DFT results

Calculations on Ca2LaZn2 in Cmcm with DFT (r2SCAN) yield a volume per atom of 28.5 Å^3/atom.